GGA-PBE run on PdPt3Al2 (P21/m), no spin finished: ΔH_f = -0.85 eV per atom